Simulation summary

| Crystal | Symmetry | Method | Result |
|---|---|---|---|
| Cs6HI2Cl3 | C2/m | r2SCAN+rVV10 | nearest neighbours (Cs–Cl) 3.41 Å; nearest neighbours (Cs–H) 3.45 Å; nearest neighbours (Cs–I) 3.72 Å |
| Ca3La2Ir2 | C2/m | DFT-r2SCAN | nearest neighbours (La–Ir) 2.75 Å; nearest neighbours (Ca–Ir) 3.07 Å |